{"formula": "cuprite (cuprous oxide)", "case": "Zn_{Cu}-V_{Cu} complex, charge 0, atom: Zn with 4 O at 2.02 Å, part of the defect", "xc": "r2SCAN ΔSCF", "remark": "such values missed their lab check, which had only other elements", "initial-state part of the Zn 2p shift (relative to Zn on Cu's site at charge +1) [eV]": -2.06}